DFT results

amorphous InGaZnO4 (a-InGaZnO4), In atom (neighbours O at 2.11, 2.11, 2.13, 2.14 and 2.14 Å; nearest metal Ga at 2.98 Å; 2.37 Å from the defect) at an O vacancy (charge +1; the missing O was bonded to 3 In and 1 Zn; nearest metals In at 2.1 Å, In at 2.3 Å, In at 2.4 Å, Zn at 2.4 Å and Zn at 3.0 Å); HSE06 on r²SCAN geometries (remark: a learned potential made the glass; it may ionize in a larger cell; this form is never the stable one in HSE06); atomic s spin population ρs in the PAW sphere: 0.010 electrons; spin-up minus spin-down p occupancy of the atom's PAW sphere: 0.007 electrons; d component of the site-projected spin magnetisation (PAW sphere): 0.004 electrons